Computed values

Bi5 Ge3 Te24 Y8 in Cm, #8 was studied in r2SCAN+rVV10, where its shear modulus of elasticity equals 13 GPa and its Young's modulus (Y) equals 35 GPa. A H interstitial defect (H$_{i}$) in Cu2 Hg1 Se3 Sn1 Te1 in Cm, #8 was studied in a hydrogen-like model (on r2SCAN+rVV10's band mass) (remark: a hydrogen-like estimate), where its min(E$_{T}$ − E$_{V}$, E$_{C}$ − E$_{T}$) for the deepest defect level equals 0.01 eV and its E$_{C}$ − E$_{D}$ equals 0.01 eV. Within r2SCAN, CuAl3O6 in P-1 is found to have a highest magnetic moment on any atom of 1.03 Bohr magnetons, a net magnetization of 0.00 T and a magnetic energy difference ΔE = E$_{other}$ − E$_{FM}$ (lowest-energy other order) of -3 meV per magnetic atom. The (110) surface of Co2CrGe in Fm-3m was studied in RPBE, where its RPBE molecular adsorption energy of N$_{2}$ equals -0.42 eV. Within r2SCANh, Ir15 La16 O48 Sm1 in P$\bar{1}$, #2 (remark: 4f moments left out) is found to have a net magnetic moment μ of 0.00 μ_B/atom. Within r2SCAN, Ba4 Nb4 O13 Ti2 in I4/mmm, #139 (spin-unpolarized) is found to have a calculated energy gap of 0.00 eV. Cs3 O16 Ti8 in C2/m, #12 was studied in r2SCAN (remark: the magnetic order is undecided), where its highest magnetic moment on any atom equals 0.40 Bohr magnetons, its net magnetization equals 0.00 T, its modulus of the electron spin polarization P(E$_{F}$) equals 0.00 % and its magnetic energy difference ΔE = E$_{other}$ − E$_{FM}$ (lowest-energy other order) equals 0.0 meV per magnetic atom. C4 Pb3 Zr6 in P$\bar{6}$m2, #187 was studied in r2SCAN, where its compression modulus equals 113 GPa. Within r2SCAN, Mg11 Sc4 Si1 in P$\bar{6}$m2, #187 (remark: the magnetic order is undecided) is found to have a highest magnetic moment on any atom of 0.52 Bohr magnetons, a net magnetization of 0.09 T, a modulus of the electron spin polarization P(E$_{F}$) of 2 % and a magnetic energy difference ΔE = E$_{other}$ − E$_{FM}$ (lowest-energy other order) of 0.0 meV per magnetic atom. Ir10Au16Be14Zn4Al in I4/m was studied in r2SCAN, where its calculated density equals 15.17 g/cm3, its energy above the lowest-energy combination of other phases equals 26 meV atom⁻¹, its E$_{coh}$ equals 4.59 eV atom⁻¹ and its D(E$_{F}$) equals 0.20 per eV per atom. o-MgB$_{12}$C$_{2}$ was studied in the study of doping limits (r2SCAN, against HSE06's band edges), where its E$_{F}$ − E$_{V}$ at the p-type doping limit equals -0.01 eV and its upper limit of the Fermi level under n-type doping, measured down from the CBM equals 0.59 eV. a (01$\bar{1}$2)-oriented Hf11 N24 Sc12 W1 surface in P$\bar{3}$m1, #164 was studied in RPBE, where its RPBE ΔE$_{ads}$(*H) equals -0.56 eV, its RPBE ΔE$_{ads}$(*N) equals -0.93 eV and its RPBE adsorption energy of H relative to that of N equals 0.36 eV. Within HSE06, Sr5V3O13 in P63/m is found to have a highest magnetic moment on any atom of 0.90 Bohr magnetons, a net magnetization of 0.00 T and a magnetic energy difference ΔE = E$_{other}$ − E$_{FM}$ (lowest-energy other order) of -5 meV per magnetic atom. Ca1 Mg1 O8 W2 in P$\bar{4}$n2, #118 was studied in an estimate of Ce³⁺'s light (r2SCAN+U ΔSCF and a learned potential's force constants, scaled to measurement), where its est. Ce(III) 5d-to-4f transition energy in emission equals 3.28 eV. Ca5 H2 O8 Si2 in P2$_{1}$/c, #14 (ion: Cu, by: interstitial, directions: 1) was studied in a search for hops corrected in HSE06 (with a learned potential, which alone relaxed some or all structures), where its HSE06 migration barrier of interstitial Cu along the lowest-energy path equals 1.82 eV. Within r2SCAN, Ca1 Zr35 in P6/mmm, #191 is found to have a formation energy per atom of 0.03 eV atom⁻¹.